{"compound": "trigonal Bi₄As₂Se₃", "space_group": "P3̄m1", "method": "DFT-HSE06", "calculated band gap [eV]": 0.4}
{"compound": "BaCaTe4", "space_group": "P4/nbm", "method": "DFT-HSE06", "calculated band gap [eV]": 0.9}